the reaction SiH3Cl* → SiH3* + Cl* on Si-terminated tetragonal WSi2(112) precovered with 16.9 F per nm², 1.24 nm² cell / r2SCAN+rVV10//rev-vdW-DF2 (remark: the same calculation in rev-vdW-DF2 missed its lab check on clean surfaces' barriers; the layer has a lower arrangement that the search missed; the surface itself rearranges; the layer rearranges into a higher form than its reference, and a lower one may exist; may include a further rebuilding of the surface) / E_a,app (from the gas-phase reactant): 3.93 eV
near-interface Ge dangling bond with two O and one Ge back-bonds at GeO2 on Ge(001) (model 2), 1.1 Å into the amorphous GeO2 from interface 1, total charge 0, reaction: Ge-H + H′2 → Ge-H′ + HH′ / HSE06 (remark: one path at one site in one model; not checked against measurements) / forward energy barrier: 2.77 eV / activation energy of the reverse reaction: 2.30 eV / reaction energy ΔE_r (E_FS − E_IS): 0.47 eV